Computed values

a free-standing (010) film of 8 cation layers cut from polar orthorhombic (Pca21) ZrO2, polar axis c, with 2 × (O replaced by 2 F) on each face per 27 Å² cell by r2SCAN+rVV10 (remark: not checked against measurements) => mean bond length in cation layer 1 (counted from the surface, mean of both faces) 2.110 Å, mean bond length in cation layer 2 (counted from the surface, mean of both faces) 2.143 Å, mean bond length in cation layer 3 (counted from the surface, mean of both faces) 2.142 Å, mean bond length in cation layer 4 (counted from the surface, mean of both faces) 2.144 Å
t-HfO2 (110) slab in vacuum (P42/nmc, 6 cation layers), both surfaces with 1 × (2 F in place of one O) per 26 Å² cell each, indexed to a 3.6 Å × 3.6 Å × 5.2 Å cell by r2SCAN+rVV10 (remark: not checked against measurements; it may have no barrier to the lower form; only metastable) => mean bond length in cation layer 1 (counted from the face with the higher vacuum level) 2.086 Å, mean bond length in cation layer 2 (counted from the face with the higher vacuum level) 2.156 Å, mean bond length in cation layer 3 (counted from the face with the higher vacuum level) 2.138 Å, mean bond length in cation layer 4 (counted from the face with the higher vacuum level) 2.144 Å, mean bond length in cation layer 5 (counted from the face with the higher vacuum level) 2.160 Å, mean bond length in cation layer 6 (counted from the face with the higher vacuum level) 2.094 Å
slab model of the orthorhombic Pca21 Hf0.5Zr0.5O2 (101) surface (free-standing, 8 cation layers), polar c axis, alternating Hf and Zr planes, 1×2 supercell, 1 F⁻ adsorbed on the positive surface and 1 O replaced by F on the negative surface per 74 Å² cell by r2SCAN+rVV10 (remark: not checked against measurements) => mean bond length in cation layer 1 (counted from the polarization's positive face) 2.071 Å, mean bond length in cation layer 2 (counted from the polarization's positive face) 2.125 Å, mean bond length in cation layer 3 (counted from the polarization's positive face) 2.136 Å, mean bond length in cation layer 4 (counted from the polarization's positive face) 2.136 Å, mean bond length in cation layer 5 (counted from the polarization's positive face) 2.134 Å, mean bond length in cation layer 6 (counted from the polarization's positive face) 2.138 Å
isolated ZnO(10-10) slab of 6 cation planes built from the P6_3mc wurtzite phase, 2×1 cell, with 1 × (O replaced by 2 F) on each face per 34 Å² cell by r2SCAN+rVV10 (remark: not checked against measurements) => mean bond length in cation layer 1 (counted from the surface, mean of both faces) 1.961 Å, mean bond length in cation layer 2 (counted from the surface, mean of both faces) 1.971 Å, mean bond length in cation layer 3 (counted from the surface, mean of both faces) 1.969 Å
isolated AlN(0001) slab of 10 cation planes built from the P6_3mc wurtzite phase, zero adsorbate coverage by r2SCAN+rVV10 (remark: not checked against measurements) => mean bond length in cation layer 1 (counted from the polarization's positive face) 1.879 Å, mean bond length in cation layer 2 (counted from the polarization's positive face) 1.885 Å, mean bond length in cation layer 3 (counted from the polarization's positive face) 1.882 Å, mean bond length in cation layer 4 (counted from the polarization's positive face) 1.882 Å, mean bond length in cation layer 5 (counted from the polarization's positive face) 1.882 Å, mean bond length in cation layer 6 (counted from the polarization's positive face) 1.882 Å
freestanding TiO2 thin film with (100) surfaces and 2 cation layers derived from the orthorhombic α-PbO2-type structure (Pbcn), clean slab, indexed to a 4.5 × 5.5 × 4.9 Å bulk cell by r2SCAN+rVV10 (remark: not checked against measurements; the film left that phase as it relaxed, and what it became depends on the search) => mean bond length in cation layer 1 (counted from the surface, mean of both faces) 1.854 Å